compound; space group; functional; volume [Å³/atom]
HfTa3Si2Ge2; Pm; PET-MAD-S 1.6 (machine-learned potential); 16